Compound & Space group & Case & Functional & Remark & Result \\
\hline
amorphous ternary oxide containing indium and zinc in a mole ratio of 1 to 2 & - & O atom (of a hydroxyl; neighbours Zn at 2.04 Å (which has 4 O), In at 2.16 Å (6 O), Zn at 2.20 Å (5 O); H at 0.974 Å; 0.97 Å from the defect) at interstitial H (charge +1; as a hydroxyl; nearest metals Zn at 2.4 Å, Zn at 2.5 Å, Zn at 2.5 Å, In at 2.6 Å and Zn at 2.6 Å) & r2SCAN & such values missed their lab check; a learned potential made the glass & ¹⁷O C_Q -5.59 MHz; electric-field-gradient (EFG) asymmetry η 0.31 \\
the reaction AlI2* → AlI* + I* on Al/Cu-terminated η2-CuAl(001) (axes b < c < a) & - & - & harmonic transition-state theory on r²SCAN+rVV10//rev-vdW-DF2 & the same calculation in rev-vdW-DF2 missed its lab check on barriers & log₁₀ of the forward rate constant k_f (s⁻¹) at 200 °C 8.7; log₁₀ of the forward rate constant k_f (s⁻¹) at 300 °C 9.4; log₁₀ of the forward rate constant k_f (s⁻¹) at 400 °C 9.9; log₁₀(k_−1/s⁻¹), reverse step, per site with θ = 1 for each reacting adsorbate, T = 300 °C 9.5 \\
AlH(CH₃)I(ads) → AlHI(ads) + CH₃(ads) on Al/Cu-terminated θ CuAl₂(101) & - & - & RPBE//rev-vdW-DF2 & - & activation energy from the adsorbed reactant 0.66 eV; E_TS − E(gas-phase reactant) -0.24 eV \\
ferroelectric Pca2_1 ZrO₂(111) film sandwiched between Ru(0001) electrodes under short-circuit conditions & - & 6 cation planes thick, hcp Ru strained to fit the film, abrupt single-domain model, polarization counted from cubic fluorite, with 1/2 O removed and 1/2 N added for each outermost cation at its top interface, polarized toward the top interface & PBEsol on r²SCAN+rVV10 geometries & not checked against measurements; includes any change in the interface's reconstruction & energy change from the stoichiometric interface (relative to O2 and N2 at 0 K, uncorrected) 1.71 eV per O replaced \\
a bilayer of BiTeI (Te-Bi-I from the bottom) in AbC AbC stacking & - & sites lettered from the bottom, anions in capitals & rev-vdW-DF2 & not checked against measurements; sensitive to the choice of valence shells & distance from the top atomic plane of the lower layer to the bottom atomic plane of the upper layer 3.161 angstrom \\
Pt2Al3 & P-3m1 & free-standing 1.25 nm diameter [0001] nanowire, 40 atoms per repeat, as Al24Pt16, 300 K, current along the wire & r2SCAN & not checked against measurements & ballistic electrical conductance for a chemical potential shift of -0.2 eV 8.01 G₀; ballistic electrical conductance for a chemical potential shift of -0.1 eV 7.16 G₀; ballistic electrical conductance for a chemical potential shift of +0.1 eV 8.22 G₀; ballistic electrical conductance for a chemical potential shift of +0.2 eV 7.14 G₀ \\
single sodium adatom on the clean tantalum-terminated (0001) surface of θ-TaN & - & - & RPBE & the same calculation in r2SCAN+rVV10 missed its lab check on barriers & surface migration energy by the hopping mechanism, easiest direction 0.023 eV \\
clean Si₀.₂₅Ge₀.₇₅(001)-2×1 & - & band of the Si-H stretch of SiH bonded to two Ge and Si (one mode per cell) at the reacting site after the step GeH4(g) → GeH3* + H* (at the two atoms of one dimer (bare Si and bare Si)), 2.5 nm² cell & PBEsol & not checked against measurements; the product may have lower forms & out-of-plane IR intensity per cell 21 km/mol \\
bare α-Al2O3(0001) & - & Cl atom (bonded to Nb; Cl-Nb 2.37 Å) of intact adsorbed NbCl5, coverage 0.73 per nm² & PBEsol ΔSCF on r²SCAN+rVV10 geometries & not checked against measurements; at best metastable, as a reacted form is lower; less sure, as electrons probably drifted into a level that the hole pulls down & Cl 2p3/2 CLS relative to gas-phase NbCl₅ (Cl bonded to Nb, averaged over 5 atoms) -2.44 eV \\
AlCpCl2 adsorbed on Al/Ru-terminated RuAl(110) & - & - & detailed balance with unit sticking on rev-vdW-DF2 & this method missed its lab check on binding energies; an adsorbate's ring lies on the surface, and has nearly left its metal & common logarithm of the desorption rate coefficient k_des in s⁻¹ at 200 °C -17.6; common logarithm of the desorption rate coefficient k_des in s⁻¹ at 300 °C -11.2; common logarithm of the desorption rate coefficient k_des in s⁻¹ at 400 °C -6.8 \\
gas-phase abstraction MoH2(EtCp)2 + OH → MoH2(cyclo[C(CH2CH2)CHCHCHCH])(EtCp) + H2O & - & - & ωB97X-D3(BJ) & - & activation entropy ΔS‡ at 298 K and 1 bar for the doublet pathway from isolated reactants -120.5 J/(mol K); zero-point energy correction to the activation enthalpy from separated reactants (doublet pathway) -7.6 kJ mol⁻¹ \\
gaseous SiEt(NMe2) & - & name: (dimethylamido)(ethyl)silicon & binary-encounter-Bethe (BEB) theory on G0W0 levels//ωB97X-D3(BJ) & not checked against measurements & ionization rate constant K_iz for Maxwellian electrons at T_e = 2 eV 8.6e-16 m³/s; ionization rate constant K_iz for Maxwellian electrons at T_e = 3 eV 5.5e-15 m³/s; ionization rate constant K_iz for Maxwellian electrons at T_e = 5 eV 3e-14 m³/s; ionization rate constant K_iz for Maxwellian electrons at T_e = 10 eV 1.4e-13 m³/s \\